First-principles data

MgScON (P4/mmm); r²SCAN; formation energy per atom: -2.50 eV atom⁻¹
tetragonal ScNb4Ru5 (P4/mmm), Mössbauer signal from 99Ru nuclei; r²SCAN; average isomer shift relative to Ru metal: 0.01 mm/s
rhombohedral KRaY(BO3)2 (R3m); HSE06; calculated VBM–CBM gap: 5.56 eV
Ba2ScInTe5 (Cmc21); r2SCAN+rVV10; b-axis hole mass mh,b: 0.62 m_0; hole effective mass along c: 1.5 m_0; effective mass of holes in the a direction: 1.6 m_0
monoclinic C13H17ClN4O4 (P2_1); HSE06; calculated VBM–CBM gap: 4.38 eV
monoclinic LiErO2; GW (G0W0@r2SCAN) (remark: 4f levels left out); calculated VBM–CBM gap: 6.62 eV
monoclinic Ag5AsS5 (C2/m); r²SCAN; modulus of rigidity: 20.5 GPa; Young modulus: 55.1 GPa; Poisson's coefficient ν: 0.34; mass per unit volume: 6.07 g/cm³; bulk modulus under hydrostatic loading: 55.1 GPa; universal anisotropic index: 1.6
monoclinic YbMnF7 (P2_1); r2SCAN+U; electron effective mass along the b axis: 33 m_0
ZnSb4(NH3)6S7 (P-1); r2SCAN+rVV10; distance between the nearest nitrogen and hydrogen atoms: 1.02 Å; distance between the nearest zinc and nitrogen atoms: 2.16 Å; distance between the nearest antimony and sulfur atoms: 2.35 Å
tetragonal Tl2CaFeF6 (I4/mmm); r2SCAN+U; electron effective mass m*: 0.47 m_0
trigonal LaYZn2Ga2 (P-3m1); r²SCAN (remark: metallic, and in good metals electrons carry most of the heat); Pugh's ductility index (B/G): 1.36; longitudinal sound velocity vL: 4.78 km/s; transverse speed of sound: 2.91 km/s; average acoustic velocity: 3.22 km/s; Debye temperature: 343 K; minimum lattice thermal conductivity: 0.76 W/(m K)
tetragonal CaPaAsO2 (I4mm); r²SCAN; ⟨V_Bader⟩(Ca): 12.7 Å3; ⟨V_Bader⟩(Pa): 17.8 Å3; ⟨V_Bader⟩(As): 33.1 Å3; ⟨V_Bader⟩(O): 12.2 Å3
glaserite-type K3YV2O8; GW (G0W0@r2SCAN); calculated Eg (direct): 6.15 eV; quasiparticle weight at the valence band maximum: 0.75; QP weight at the CBM: 0.77; calculated SOC-corrected band gap: 6.02 eV; calculated smallest same-k valence-to-conduction gap with SOC: 6.13 eV
tetragonal Sc4PS3 (I4/mmm); r²SCAN; formation energy per atom: -2.05 eV atom⁻¹
hexagonal NdPdP (P6_3/mmc); r²SCAN; Re εr at 633 nm wavelength: 4.8; imaginary part of the relative permittivity at 633 nm: 19
BaLa3Ti4O12 (P1); r2SCAN+U; electron effective mass m*: 1.80 m_0
hexagonal Zr3NiIrPdAl3 (P-6); r²SCAN; Pd 4d electron count per atom (filled states): 9.2; DOS-weighted average of E − EF over occupied Pd 4d states: -3.88 eV; Al 3p electron count per atom (filled states): 2.4; DOS-weighted average of E − EF over occupied Al 3p states: -2.94 eV
tetragonal La5Ru2Pd (I4/mcm); r²SCAN; abs. cross section per particle volume (small sphere in water, 400–700 nm): 14 μm²/μm³; abs. cross section per particle volume (small sphere in water, 700–1350 nm): 4.3 μm²/μm³
huebnerite MnWO4; r2SCAN+U; 46 component of the elastic stiffness tensor in Voigt notation: -15.9 GPa
MgRhGe (P4/nmm); r²SCAN; partial DOS of Rh 4d states at EF per eV and Rh atom: 0.42; partial DOS of Ge 4s states at EF per eV and Ge atom: 0.062; partial DOS of Ge 4p states at EF per eV and Ge atom: 0.47
Cu2HgSnTe2S2 (C2); r2SCAN+rVV10; Im ε_inter at ħω = 3 eV: 7.1; Im ε_inter at ħω = 5 eV: 8.8
monoclinic Ta4CSe5 (C2/m); r²SCAN; 44 component of the elastic stiffness tensor in Voigt notation: 52.3 GPa; 55 component of the elastic stiffness tensor in Voigt notation: 40.9 GPa; 66 component of the elastic stiffness tensor in Voigt notation: 47.5 GPa; 15 component of the elastic stiffness tensor in Voigt notation: 0.6 GPa; 25 component of the elastic stiffness tensor in Voigt notation: -10.0 GPa; 35 component of the elastic stiffness tensor in Voigt notation: -20.5 GPa
monoclinic Pd2IrSe6 (C2/m), Mössbauer signal from 193Ir nuclei; r2SCAN+rVV10; Ir Mössbauer isomer shift with respect to iridium metal: -0.51 mm/s
triclinic BaCoRuO5 (P-1); HSE06; largest unsigned sphere-projected magnetic moment among cobalt sites: 2.83 μB; largest unsigned sphere-projected magnetic moment among ruthenium sites: 1.56 μB; largest unsigned sphere-projected magnetic moment among oxygen sites: 0.16 μB